Calculated properties

Crystal; Symmetry; System; Theory; Formation enthalpy [eV]
Nb3AlC2; P63/mmc; neutral Nb on the Al site, 48-atom cell, μi = μi(pure element); PET-OMAD-S (machine-learned potential); 1.1